Simulation summary

Calculations on a (100) slab of ordered Ba₀.₇₅Sr₀.₀₅Ca₀.₂ (P4/mmm, #123) (outermost layer Ba₅SrCa₄, subsurface 10 Ba) with DFT (r2SCAN) yield a WF of 2.51 eV.
With r2SCAN+rVV10, we obtain for Ag₂PbIrCl₈ (P2/m, #10) a computed monolayer energy gap of 0.00 eV.
Calculations on a (10-11) slab of Mg₂Cu₃Si (P6₃/mmc, #194) (outermost layer a half-occupied layer of Si, subsurface MgCu) with DFT (r2SCAN) yield a WF of 3.70 eV.
With r2SCAN with HSE06 band edges, we obtain for a Si vacancy defect in ordered Ba₁.₅Ca₀.₅Si (Ibam, #72) (in the growth regime where the defect forms most readily) (remark: further charges may be stable) a formation energy (charge +3, Fermi level at VBM) of 0.34 eV, a formation energy (charge +2, Fermi level at VBM) of 0.03 eV and a formation energy (charge +1, Fermi level at VBM) of 0.17 eV.
Calculations on Ni at the vanadium position in pucherite (bismuth vanadium tetraoxide) with hybrid DFT (HSE06) (remark: further charges may be stable) yield an ε(2+/2-) − Ev of 1.07 eV, an Ec − ε(2+/2-) of 2.66 eV, an ε(2-/3-) − Ev of 1.56 eV and an Ec − ε(2-/3-) of 2.17 eV.
Calculations on N at the O position in Zn₄O(AsO₄)₂ (P2₁/c, #14) (on the 4e position, fractional coordinates 0.28, 0.18, 0.15) with hybrid DFT (HSE06) yield an ε(+/0) − Ev of 0.82 eV, a donor ionization energy (+/0) of 2.98 eV, an acceptor ionization energy (0/-) of 1.33 eV and an Ec − ε(0/-) of 2.47 eV.
Calculations on a Cd vacancy defect in CdPtGeO₅ (C2/c, #15) (at the chemical potentials of the host's decomposition phases) with r2SCAN with HSE06 band edges (remark: further charges may be stable) yield a defect formation energy at mid-gap of 0.68 eV.
With DFT (r2SCAN), we obtain for the Nb_Ru + Ru_Nb antisite pair in NbRuB (Pmma, #51) (charge: 0) a defect formation energy E_form of a closely spaced antisite pair of 1.49 eV.
Calculations on YSBr (Pmmn, #59) with r2SCAN+rVV10 yield a centre-to-centre layer separation in the crystal of 8.01 Å and a minimum interatomic separation between neighbouring layers of 3.84 Å.
Calculations on the H interstitial in GaSe₂ (P1, #1) (in the growth regime where the defect forms most readily) with r2SCAN+rVV10 with HSE06 band edges yield a formation energy (charge +1, Fermi level at VBM) of 0.43 eV, a formation energy (charge 0, Fermi level at VBM) of 1.16 eV and a formation energy (charge -1, Fermi level at VBM) of 2.30 eV.
With r2SCAN with HSE06 band edges, we obtain for S on Zn's site in ZnSc2S4 (Fd-3m) (remark: further charges may be stable) an unpaired electron count at charge +2 of 0.00, an unpaired electron count at charge +1 of 1 and an unpaired electron count at charge 0 of 0.00.
Calculations on the complex formed by Sn at the Hf position and Zr at the Hf position in monoclinic hafnium(IV) oxide with PBE0 yield a complex binding energy (Sn_{Hf}⁰ + Zr_{Hf}⁰ ⇌ (Sn_{Hf}–Zr_{Hf})⁰, energy cost of separating the pair) of 0.00 eV and a complex binding energy (Sn_{Hf}²⁻ + Zr_{Hf}⁰ ⇌ (Sn_{Hf}–Zr_{Hf})²⁻, energy cost of separating the pair) of 0.06 eV.
With PBE0, we obtain for the complex formed by Be at the Ga position and N at the O position in beta-gallium sesquioxide (remark: Be_Ga–N_O(+6) has rearranged away from the named sites; the host may rearrange around Be_Ga–N_O(+6); Be_Ga–N_O(+6) may not be converged; Be_Ga–N_O(+4) has rearranged away from the named sites; Be_Ga–N_O(+4) may not be converged; the host may rearrange around Be_Ga–N_O(+4)) an ε(6+/4+) − Ev of 0.89 eV.
Calculations on a (100) slab of Mg₂Cd₂Te₃Se (C2, #5) (outermost layer Cd (out of MgCd), subsurface 2 Te, MgCd and TeSe, from the bulk band edges) with hybrid DFT (HSE06) yield an EA of 3.58 eV.
Calculations on a (101) slab of chalcopyrite zinc silicon diarsenide (outermost layer a half-occupied layer of As, subsurface Zn) with DFT (r2SCAN) yield a γ_surf of 0.85 J m⁻².
With r2SCAN+rVV10, we obtain for the (103) surface of C9H7BrCuN3O2 (P-1) (ending in 2 H over CuH) a γ_surf of 0.17 J m⁻².
With r2SCAN with HSE06 band edges, we obtain for Cd₅OS₄ (I-4m2, #119) a p-type Fermi-level pinning energy relative to the valence band maximum of 0.79 eV and an n-type Fermi-level limit below the conduction band edge of -1.29 eV.
Calculations on LaFeP (P4/nmm) with r2SCAN+rVV10 yield an average volume per atom of 20.4 A^3/atom.
With DD-RSH-CAM, we obtain for a Te vacancy defect in CaAgSbTe₃ (P2₁/m, #11) (on the 2e position, fractional coordinates 0.74, 0.25, 0.99) (remark: further charges may be stable) an ε(2+/0) − Ev of 0.48 eV and an Ec − ε(2+/0) of 0.75 eV.
With r2SCAN with HSE06 band edges, we obtain for Al at the Sn position in wurtz-stannite Li₂CdSnS₄ an ε(+/0) − Ev of 0.80 eV, a donor ionization energy (+/0) of 2.26 eV, an acceptor ionization energy (0/-) of 0.99 eV and an Ec − ε(0/-) of 2.07 eV.
With DFT (r2SCAN), we obtain for a (101) slab of CaCo₂Si₂ (I4/mmm, #139) (outermost layer a half-occupied layer of Ca, subsurface Co) a tensile surface stress τ averaged over in-plane directions of 1.0 N/m.
With DFT (r2SCAN), we obtain for a (100) slab of C15 LuFe₂ (Fd-3m, #227) (outermost layer 2 Fe, subsurface Lu) a WF of 3.79 eV.
Calculations on F at the S position in Ag₂BeSnS₄ (I-4, #82) with r2SCAN with HSE06 band edges yield a 0–0 transition energy for hole capture starting from charge state -1 of 1.04 eV, a Franck–Condon shift for hole capture at charge -1 of 0.28 eV, a mean energy of the phonons coupled to hole capture by a centre of charge -1 of 28 meV, a classical hole capture barrier (q = -1) of 0.53 eV, a luminescence band maximum for radiative capture of a hole by the defect with charge -1 of 0.77 eV and an emission FWHM at room temperature for hole capture in charge state -1 of 0.29 eV.
With hybrid DFT (HSE06), we obtain for interstitial O in YBiO₄ (P2/c, #13) an ε(2+/0) − Ev of 1.32 eV and an Ec − ε(2+/0) of 0.84 eV.
With hybrid DFT (HSE06), we obtain for a (110) slab of Rb₂Co₃S₄ (Ibam, #72) (outermost layer a half-occupied layer of Co, subsurface 2 S and Rb, from the bulk band edges) an EA of 3.23 eV.
With r2SCAN+rVV10 with HSE06 band edges, we obtain for a Bi vacancy defect in Bi₆WO₁₂ (R-3, #148) (in the growth regime where the defect forms most readily) a formation energy (charge +2, Fermi level at VBM) of 2.37 eV and a formation energy (charge -3, Fermi level at VBM) of 6.41 eV.
Calculations on a (111) slab of Au₄Al (P2₁3, #198) (outermost layer 3 Au, subsurface 3 Au and 3 Au and, on the other side, outermost layer 3 Au, subsurface 3 Al) with DFT (r2SCAN) yield a surface energy γ̄ (mean of top and bottom surfaces) of 0.98 J m⁻² and an average of the principal surface stresses (mean of both faces, tension positive) of 1.9 N/m.
With r2SCAN+rVV10, we obtain for a random solid solution of Pb₀.₈₇₅Fe₀.₁₂₅S (Fm-3m, #225) a mean Pb–S NN distance of 2.98 Å and a mean Fe–S NN distance of 2.79 Å.
With DD-RSH-CAM, we obtain for Hg on Cd's site in Mg2HgCdSe4 (I-42m) (remark: further charges may be stable) an ε(2+/0) − Ev of 0.37 eV and an Ec − ε(2+/0) of 2.21 eV.
With DFT (r2SCAN), we obtain for a (111) slab of Ba₂InIrO₆ (Fm-3m, #225) (outermost layer a half-occupied layer of In, subsurface BaO₃) an outward relaxation of surface In atoms relative to the slab center of 0.15 Å.
With r2SCAN with HSE06 band edges, we obtain for interstitial As in CaAs₂O₆ (P-31m, #162) a 0–0 transition energy for hole capture starting from charge state +2 of 3.14 eV, a Franck–Condon shift for hole capture at charge +2 of 2.15 eV, a luminescence band maximum for radiative capture of a hole by the defect with charge +2 of 0.99 eV and an emission FWHM at room temperature for hole capture in charge state +2 of 0.87 eV.
Calculations on a neutral Te vacancy defect in Zr₅Te₄ (I4/m, #87) (Te-rich) with DFT (r2SCAN) yield a formation energy without structural relaxation of 4.21 eV and a ΔM_tot of 0.0 Bohr magnetons.